| formula | case | functional | remark | e²qQ/h for ⁶⁹Ga [MHz] |
|---|---|---|---|---|
| alpha-gallium nitride | Ga antisite on the N site (Ga_{N}), charge +3, spin 1/2, about Cs symmetry, nucleus: Ga with 4 N at 1.92 to 1.96 Å, 4.63 Å from the atom with the most spin, mean of 2 alike | r²SCAN on HSE06 geometries | this charge is never the stable one; the sign means little, as η is near 1 | 12.4 |